Simulation summary

atomic Cl adsorbed on Mo(321) precovered with 23.4 B per nm², 1.11 nm² cell by r2SCAN+rVV10//rev-vdW-DF2 (remark: the same calculation in rev-vdW-DF2 missed its lab check on clean surfaces; the surface itself rearranges; the layer rearranges into a lower form than its reference) -> adsorption energy E$_{ads}$ (negative = bound) -3.01 eV, shift in adsorption energy vs. the clean surface (positive if weaker) 1.88 eV
the aqueous cleavage of the Si-H bond of SiH2(GeH3)-H (a cluster model of SiGe) by HF, 3 further explicit waters, etchant at 1 mol/L, associative path by ωB97M-V/SMD//B3LYP-D4 (remark: this method missed its lab check; in ωB97M-V/SMD it lies below a neighboring minimum, so is no barrier from that side) -> free energy of TS1 with respect to the isolated reactants at 25 °C (Si–F formation with 2 H transfers) 72.4 kJ mol⁻¹
non-crystalline In-Zn oxide of metal composition In:Zn = 5:1, Zn atom (bonded to 4 O; 3.86 Å from the defect) at an O vacancy holding one H (charge +1; as H on metal; the missing O was bonded to 4 In; nearest metals In at 2.0 Å, In at 2.2 Å, In at 2.8 Å, In at 3.0 Å and In at 3.6 Å) by LAK on r2SCAN geometries (remark: such values missed their lab check; a learned potential made the glass) -> electric quadrupole interaction constant C_Q(⁶⁷Zn) -17.8 MHz
F adlayer on the Si-terminated t-WSi$_{2}$(112) surface, 1.24 nm² cell by RPBE//rev-vdW-DF2 (remark: not checked against measurements; the surface itself rearranges; may be far too high, as forms that rebuild the surface were set aside) -> average formation energy per adsorbate with respect to F$_{2}$ gas, 19.3 adsorbates/nm² -3.34 eV, average formation energy per adsorbate with respect to F$_{2}$ gas, 23.3 adsorbates/nm² -3.14 eV
initial complex formed between Ru(CO)$_{3}$ and N$_{2}$H$_{4}$ in the gas phase before the oxidative-addition step that yields Ru(NH$_{2}$)$_{2}$(CO)$_{3}$, singlet by ωB97M-V//ωB97X-D3(BJ) (remark: not checked against measurements) -> relative enthalpy at 298 K (vs. separated reactants) -143.7 kJ mol⁻¹
hexafluorobutadiene adsorbed on Si(100)-(2×1), with one Cl on each dimer atom, coverage 0.85 per nm², intact by HSE06-D3//r2SCAN+rVV10 (remark: not checked against measurements) -> adsorption energy (negative if bound) -0.27 eV
non-crystalline In-Zn oxide of metal composition In:Zn = 1:3, O atom (bonded to 3 Zn; to 4 Zn without the defect; 1.72 Å from the defect) at interstitial H (charge +1; as a hydroxyl; nearest metals Zn at 2.5 Å, Zn at 2.5 Å, Zn at 2.5 Å, Zn at 2.6 Å and Zn at 2.7 Å) by LAK on r2SCAN geometries (remark: such values missed their lab check; a learned potential made the glass) -> nuclear quadrupole coupling constant C_Q of ¹⁷O 3.06 MHz
(101) surface of α-cristobalite SiO$_{2}$ with a single-silanol density of 4.9 nm⁻², surface O atom (bonded to Si, and to Mo of the adsorbate; 0.1 Å above the adsorbate-free surface's top heavy atom) beside the adsorbed product of the step O-MoOCl3* + H2O → O-MoOCl2(OH)* + HCl (earlier: MoOCl4 binds at O-H and loses Cl as HCl), coverage 0.61 per nm² by PBEsol ΔSCF on r2SCAN+rVV10 geometries (remark: its lab check passed, but had no case like this; the product may have lower forms) -> O 1s binding energy (referenced to the vacuum level of the adsorbate-free surface, calibrated to one measured line) 537.44 eV, ΔE$_{B}$(O 1s) relative to the substrate line -0.50 eV
the reaction 1/4 Ni2Si(s) + SiHCl3(g) → 1/2 NiSi(s) + 3/4 SiCl4(g) + 1/2 H2(g) by rev-vdW-DF2 (remark: not checked against measurements) -> reaction energy (electronic) -0.10 eV, Gibbs free energy change at 200 °C for gaseous reactants and products each at 1 bar -0.16 eV, Gibbs free energy change at 300 °C for gaseous reactants and products each at 1 bar -0.17 eV, Gibbs free energy change at 400 °C for gaseous reactants and products each at 1 bar -0.18 eV
single W adatom on Ru(0001), with a quarter layer of O in hcp hollows (2×2), including any reaction with the surface by DFT (PBEsol) (remark: the same calculation in r2SCAN+rVV10 missed its lab check; it reacts with the surface, and a lower structure may well be missing) -> adatom adsorption energy vs. free atom, sign chosen so that positive means bound 8.37 eV
monoclinic ZnGaInO$_{4}$ (P2/m), substitutional nitrogen on the oxygen site, with its cations ordered, on the O site with 2 Ga + 2 Zn neighbours at a mean 2.03 Å, net spin 1 μB at charge 0 and 0 μB at charge -1 by DD-r2SCAN + one-dimensional multiphonon theory with HSE06 coupling (remark: such values missed their lab check badly, and real capture can be far faster) -> direct multiphonon electron capture cross-section at 300 K, charge state 0 2.4e-15 cm²
gas-phase reaction InCl2(NHiPr) → InCl2(NH2) + propene by ωB97M-V//PBE0-D3(BJ) (remark: not checked against measurements; unsure, as CCSD(T) disagrees; spin-contaminated) -> single-step enthalpy barrier at 298 K 290.7 kJ mol⁻¹, single-step Gibbs free energy barrier at 298 K and 1 bar 290 kJ mol⁻¹, single-step Gibbs free energy barrier at 500 K and 1 bar 290 kJ mol⁻¹, single-step Gibbs free energy barrier at 700 K and 1 bar 290 kJ mol⁻¹
clean Si0.5Ge0.5(100)-p(2×2) with buckled dimers and adsorbed AlCl3, non-dissociative adsorption, θ = 0.82 nm⁻² by r2SCAN+rVV10 (remark: one random arrangement of the alloy) -> d$_{min}$(Al_ads-Ge_surf) 2.47 Å, d$_{min}$(Cl_ads-Si_surf) 2.27 Å, largest change in aluminum-chlorine bond length on adsorption 0.297 Å
CH$_{2}$OH* → CHOH* + H* on Rh(111) by harmonic transition-state theory on optB88-vdW//rev-vdW-DF2 (remark: the same calculation in rev-vdW-DF2 missed its lab check on barriers) -> log10 of the forward rate coefficient in s⁻¹ at 200 °C 9.0, log10 of the forward rate coefficient in s⁻¹ at 300 °C 9.6, log10 of the forward rate coefficient in s⁻¹ at 400 °C 10.1, log10 k$_{b}$ (s⁻¹ per site, unit coverages) at 300 °C 7.0
gas-phase reaction Pt(CH$_{3}$)$_{2}$(CO)$_{2}$ + HCl → Pt(CH$_{3}$)Cl(CO)$_{2}$ + CH$_{4}$ by ωB97M-V//ωB97X-D3(BJ) -> Eckart tunneling correction factor for the highest transition state at 100 °C 2.1, Eckart tunneling correction factor for the highest transition state at 200 °C 1.6, Eckart tunneling correction factor for the highest transition state at 300 °C 1.4, Eckart tunneling correction factor for the highest transition state at 400 °C 1.2
cubic AlRh (Pm$\bar{3}$m), free-standing 4 nm thick (110) film, 19 atomic layers by PBEsol + non-self-consistent spin-orbit coupling on rescaled r2SCAN geometries -> N(E$_{F}$) 0.255 states/(eV atom)